| Compound | Space group | Functional | Remark | Heat of formation [eV atom⁻¹] |
|---|---|---|---|---|
| tetragonal ZrNiGe | P4/nmm, No. 129 | DFT-r2SCAN | - | -0.79 |
| tetragonal ordered Cd0.8Mg0.2Se | I-4m2, No. 119 | DFT (LDA) | - | -0.66 |
| HfZrCu | P4/mmm | DFT-HSE06 | - | -0.13 |
| tetragonal Ta4Nb3 | I4/mmm, No. 139 | MS-PBEl | - | 0.00 |
| tetragonal Rb4K2OTe2 | I4/mmm, No. 139 | DFT-PBEsol | - | -1.01 |
| orthorhombic TaIrZn | Imm2, No. 44 | SOGGA | doubtful: it includes the strain energy of another functional's geometry | -0.32 |
| orthorhombic Ba2S3 | Cmc2_1, No. 36 | DFT-r2SCAN | - | -1.89 |
| monoclinic Zn3AsBr3 | Pm, No. 6 | r2SCAN+D3(BJ) | - | -0.84 |
| trigonal Ti3Pt3Ge2Si | P3m1, No. 156 | DFT-r2SCAN | - | -1.01 |
| tetragonal ordered Ca3Mg0.5Cd1.5Al | I4mm, No. 107 | PET-MAD-S 1.6 (machine-learned potential) | - | -0.27 |
| cubic PdSb2 | Fm-3m, No. 225 | RPA@r2SCAN | - | -0.25 |
| tetragonal Hf6Ga2C | P4/mmm, No. 123 | DFT-r2SCAN | - | -0.42 |